4H-silicon carbide, pair made of the H interstitial and the O interstitial, 4H polytype, charge +1, Cs symmetry, local vibrational mode: the highest of 7, mainly a stretch of C-H
functional: DFT (r2SCAN)
anharmonic fundamental wavenumber without mode coupling: 2906 cm-1
anharmonic first-overtone frequency: 5679 cm-1
anharmonic fundamental frequency with H replaced by D: 2153 cm-1
hydrogen-to-deuterium ratio of anharmonic vibrational wavenumbers: 1.350
relative frequency shift due to anharmonicity Δν_anh/ν_harm: -4.4 %

wurtzite-phase Al0.67Sc0.33N(0001) layer between two rhodium (110) contacts held at the same potential, 8 cation layers thick, ordered alloy with minority cations in zigzag chains, fcc Rh strained to match the film, abrupt interfaces, single domain
functional: LDA on r²SCAN+rVV10 geometries
remark: the same calculation in HSE06 missed its lab check; the electrode is strained by up to 5.0%
EC − EF at the interface that the polarisation points away from: 1.56 eV
electron barrier height for polarization directed toward the interface: 0.73 eV
Φp (P pointing away from the interface): 0.95 eV
p-type SBH (polarization into the interface): 1.78 eV

elementary step AlH3Cl* → AlH2Cl* + H* at the Al/Rh-terminated (110) surface of RhAl
functional: optB88-vdW//rev-vdW-DF2
remark: this method puts whole depositions too far uphill
reaction energy at infinite separation of the adsorbed species: -0.36 eV

gas-phase dissociative ionization e⁻ + Zn(iPr)2 → Zn(iPr)⁺ + iPr + 2 e⁻
functional: PBE0-D3(BJ)//ωB97X-D3(BJ)
remark: not checked against measurements
0 K thermochemical limit for the reaction: 9.10 eV

aqueous cleavage of the Si-O bond of Si(OH)2-O in the ring Si(OH)2O(SiH2O) (a cluster model of strained SiO2) by water, +3 explicit H2O, pure H2O, associative, not the lowest path found
functional: PBE0-D3(BJ)/SMD//B3LYP-D4
remark: this method missed its lab check
largest free energy barrier at 25 °C measured from the reactants or any preceding minimum: 27.6 kJ mol⁻¹

aqueous cleavage of the Zn-O bond of Zn(OH)(H2O)2-OIn(OH)2(H2O) (a cluster model of an oxide of In, Ga, Zn or Sn, such as IGZO or ITO) by F⁻, pathway with the entering group first bound to the metal, at 1 M etchant with 3 more explicit waters
functional: PBE0-D3(BJ)/SMD//B3LYP-D4
remark: this method missed its lab check; the change with temperature is unreliable; the metal has fewer neighbors than in many solids, so may react far more easily than its film; the metal may hold too few waters; ωB97M-V's barriers on metals are below measured ones; forms with a further bridge, which can be much lower, were left out
base-10 logarithm of the per-bond Eyring rate in s⁻¹ at 80 °C and an etchant concentration of 1 mol L⁻¹: 6.5

diamond cubic Si [Fd-3m], Al on Si's site next to Au on Si's site, charge -1, spin 1/2, about Cs symmetry, nucleus: Au with 3 Si at 2.36 to 2.40 Å and 1 Al at 2.53 Å, part of the defect, 2.4 Å from the atom with the most spin
functional: PBEsol on HSE06 geometries
remark: transition-metal guests' couplings missed their lab check; the orbital term is left out, and may be large
¹⁹⁷Au isotropic hyperfine coupling constant: -13.5 MHz
dipolar part T of the ¹⁹⁷Au hyperfine coupling (A∥ = a_iso + 2T): 15.0 MHz

the gas-phase abstraction Cu(iPr-amd) + OH → Cu(CH3CH(CH3)NC(CH2)NCH(CH3)CH3) + H2O, iPr-amd: N,N'-diisopropylacetamidinate
functional: PW6B95-D3(BJ)//ωB97X-D3(BJ)
remark: the same calculation in ωB97M-V missed its lab check on transition metals' reaction enthalpies
ΔH_rxn at 298 K: -88.6 kJ mol⁻¹

a-Al2O3 on (-201)-oriented β-Ga2O3, mean line of the regular O atoms inside the amorphous Al2O3 in a stack
functional: PBEsol on HSE06 geometries
remark: one small model of the interface; the glass has partly ordered
σ(ΔEB) over atoms for O 1s (initial state): 0.45 eV

unsupported 6-cation-layer (100) slab cleaved from ferroelectric o-HfO2 (Pca21), polar axis ∥ c, biaxial strain ε = +1.5%, uncapped
functional: r²SCAN on r²SCAN+rVV10 geometries
remark: not checked against measurements; it may have no barrier to the lower form; only metastable
surface energy (mean of both faces, relative to the equally strained crystal): 1.69 J/m^2
energy above the unstrained bulk P21/c phase: 533.3 meV per cation
magnitude of the vacuum-level step across the film: 0.00 eV

the gas-phase ion-pair formation e⁻ + ZnCl2(NH3) → ZnCl(NH3)⁺ + Cl⁻ + e⁻
functional: r²SCAN-D4//ωB97X-D3(BJ)
remark: not checked against measurements
0 K thermochemical limit for the reaction: 7.25 eV

reaction AlH(N(CH3)2)* → AlH* + N(CH3)2* on Al-terminated γ-TiAl(110)
functional: RPBE//rev-vdW-DF2
remark: this method puts whole depositions too far uphill
reaction energy at infinite separation of the adsorbed species: 0.28 eV